Computed values

- Mn9NbTa2 [P1]: r²SCAN magnetic polarization J 0.29 T, DOS spin polarization at EF 16 %
- Li3Ni2SbO6 [C2/m]: r2SCAN+U me* (5° from a*) 0.50 mₑ, electron effective mass along b 0.51 mₑ, conduction-band effective mass at 5° from the c axis 0.60 mₑ
- FeSO4·2H2O [Pccn]: r2SCAN+U average Bader charge of Fe 1.59 e, average Bader charge of H 0.63 e, average Bader charge of S 4.08 e, average Bader charge of O -1.37 e
- BeRb2H4 [Pnma]: r²SCAN Be-site Vzz 0.037 ×10²¹ V/m², EFG asymmetry parameter η at the Be site 0.57, size of the Be NMR quadrupolar coupling CQ 0.048 MHz, max. NQR freq. (Be) 0.025 MHz
- Pu2NpRb3Se6 [C2/m]: r2SCAN+rVV10 energy above the ground-state hull 0.0 meV/atom, crystal binding energy relative to isolated atoms 4.40 eV atom⁻¹, volumetric mass density 6.32 g/cm³
- Al4MgO7 [C2/c]: r²SCAN energy separation between the two highest valence bands 0.07 eV
- Ce2NSBr2 [Pmc21]: r2SCAN+rVV10 size of the S NMR quadrupolar coupling CQ 2.17 MHz, max. NQR freq. (S) 1.11 MHz
- Ce2O2Se [P-3m1]: HSE calculated Eg (direct) 2.71 eV
- AuZnIn4 [P4/mmm]: r²SCAN (remark: metallic, and in good metals electrons carry most of the heat) bulk-to-shear modulus ratio 2.83, P-wave velocity VP 3.17 km s⁻¹, shear sound velocity 1.55 km s⁻¹, average speed of sound 1.74 km s⁻¹, θ_Debye 181 K, κ_min 0.43 W/mK
- RhMoNbTi [P4mm]: r²SCAN K0 210 GPa
- PdPbNaO4 [C2/c]: r²SCAN energy above the ground-state hull 54 meV/atom, crystal binding energy relative to isolated atoms 3.76 eV atom⁻¹, volumetric mass density 6.73 g/cm³, formation energy E_f calculated with spin–orbit coupling (SOC) -0.965 eV atom⁻¹
- Au2BaGeTe2S2 [C2]: HSE calculated electronic band gap 1.29 eV
- Ir3AcGe2 [P6/mmm]: r²SCAN calculated electronic band gap 0.00 eV
- AgPd4Sr2Ge3 [P-4m2]: r²SCAN Sr 4d contribution to N(EF) in states per eV per Sr atom 0.40, Pd 4d contribution to N(EF) in states per eV per Pd atom 0.28, Ag 4d contribution to N(EF) in states per eV per Ag atom 0.063, Ge 4s contribution to N(EF) in states per eV per Ge atom 0.046, Ge 4p contribution to N(EF) in states per eV per Ge atom 0.63
- GaSr3HO4 [I4/mcm]: r²SCAN hole effective mass in the ab plane 1.3 mₑ, effective mass of holes in the c direction 1.4 mₑ
- CaCoF4 [Cmmm]: HSE calculated electronic band gap 5.20 eV
- Sc8CO3N4 [R-3m]: r²SCAN unscreened plasma frequency 4.41 eV, root mean square (RMS) electron velocity on the Fermi surface 6.89 ×10⁵ m/s, electrical resistivity times electron MFP 17.5 ×10⁻¹⁶ Ω m², lowest plasma frequency ωp 4.35 eV, largest principal plasma frequency 4.44 eV, resistivity × MFP along the best axis 17.4 ×10⁻¹⁶ Ω m²
- GaIrTi2 [F-43m]: r²SCAN ΔHf -0.71 eV atom⁻¹
- Zn6PtCa2 [P-3m1]: r²SCAN average volume per atom 17.9 Å^3/atom
- TiZrPb2O6 [Cc]: r²SCAN average QTAIM atomic volume of Pb 20.4 Å³, average QTAIM atomic volume of Zr 10.0 Å³, average QTAIM atomic volume of Ti 7.2 Å³, average QTAIM atomic volume of O 13.1 Å³
- AgPd6Nb [P4/mmm]: r²SCAN (remark: metallic, and in good metals electrons carry most of the heat) bulk-to-shear modulus ratio 2.85, P-wave velocity VP 4.81 km s⁻¹, shear sound velocity 2.35 km s⁻¹, average speed of sound 2.64 km s⁻¹, θ_Debye 316 K, κ_min 0.86 W/mK
- NiDySb2 [P4/nmm]: r²SCAN ΔHf -0.76 eV atom⁻¹
- Cu3PtTi8 [P4/mmm]: r²SCAN perceptual lightness L* 83, a* value -3, b* 5, metric chroma C*ab 6
- Rh4Sb [I4/m]: r²SCAN ε″ (interband, 3 eV) 14, ε″ (interband, 5 eV) 6.9
- ZnRu2Hf [P4/mmm]: r²SCAN Hf-site Vzz -0.54 ×10²¹ V/m², EFG asymmetry parameter η at the Hf site 0.00, size of the Hf NMR quadrupolar coupling CQ 44.0 MHz, max. NQR freq. (Hf) 9.43 MHz, Ru-site Vzz -0.26 ×10²¹ V/m², EFG asymmetry parameter η at the Ru site 0.00
- AlPd4Mn [Cmmm]: r²SCAN D(EF) 0.28 per eV per atom
- Ni2NaRbCl8 [R-3]: r2SCAN+U+rVV10 mn* parallel to the (001) plane 9.2 mₑ
- CaMg5 [P6/mmm]: r²SCAN Ca 3d contribution to N(EF) in states per eV per Ca atom 0.94
- Tl2MnIn2Cl6 [C2/m]: r2SCAN+U+rVV10 splitting between the top valence band and the next same-spin band 0.00 eV
- Al5CuIr4 [P4/mmm]: r²SCAN σ_abs/V for a small spherical nanoparticle in water at λ = 400–700 nm 18 μm²/μm³, σ_abs/V for a small spherical nanoparticle in water at λ = 700–1350 nm 4.6 μm²/μm³
- Sn4BiAc3O14 [R-3m]: r²SCAN mn* parallel to the (001) plane 0.53 mₑ, me* along c 0.37 mₑ
- Zn4Ni15Zr [P4/mmm]: r²SCAN unscreened plasma frequency 3.50 eV, root mean square (RMS) electron velocity on the Fermi surface 2.95 ×10⁵ m/s, electrical resistivity times electron MFP 14.6 ×10⁻¹⁶ Ω m², lowest plasma frequency ωp 2.42 eV, largest principal plasma frequency 3.93 eV, resistivity × MFP along the best axis 11.2 ×10⁻¹⁶ Ω m²